At the TM level, VGeAs [I4mm] (remark: doubtful: the cell isn't fully relaxed) shows a D(E) averaged from about 0.2 eV below to about 0.2 eV above EF of 0.538 states/eV per atom and a Fermi velocity averaged over the Fermi surface of 3.431 10⁵ m/s. At the QSGW level, As1 Mg2 P3 Si2 [C2] shows a calculated bandgap of 2.17 eV. According to PBEsol, Ga1 Nb1 Ru3 Ti1 [Amm2] (+3% strain applied along the [001] axis) has a lowest q = 0 optical phonon frequency ν_opt (minus sign if imaginary) of 118.2 cm⁻¹. According to PBEsol, Co1 Ga4 Ge4 Ni3 [I-42m] (-3.6% strain applied along the [110] axis) (remark: without LO-TO splitting) has a top zone-centre optical mode of 271 cm⁻¹. According to HSE06, O6 Ta1 V1 Zn1 [P1] has an atomic volume of 14.5 A^3/atom. At the r²SCAN level, Si1 Zr5 [Cmmm] shows an atomic volume of 21.0 A^3/atom. According to HSE06, B20 PtAl [P213] (ε_biax = +0.8% in the (111) plane) has an atomic volume of 14.6 A^3/atom. At the PBEsol level, Cs1 I2 Li1 [P4/nmm] (remark: without LO-TO splitting) shows a top zone-centre optical mode of 328 cm⁻¹.